formula  space group  system  functional  result
Mn2CoAl2B2  Cmmm, orthorhombic  -  r²SCAN  density of states within about 0.4 eV of the Fermi level 0.360 states/eV per atom; spin polarisation near the Fermi level 38.08 %; largest spin moment on one atom 0.656 μB
NbMo6  R-3, rhombohedral  neutral interstitial oxygen, calculated in a cell of 35 atoms  r²SCAN  density of states within about 0.4 eV of the Fermi level 0.571 states/eV per atom
Mg8SbAs3N2  Amm2, orthorhombic  -  r²SCAN  density of states within about 0.4 eV of the Fermi level 0.430 states/eV per atom; energy of mixing from Mg4Sb2N and Mg4As2N in the I4/mmm structure 13.63 meV/atom
ZrMoSi  Pnma, orthorhombic  gold-on-molybdenum substitution, 25% Au doping  r²SCAN  density of states within about 0.4 eV of the Fermi level 0.508 states/eV per atom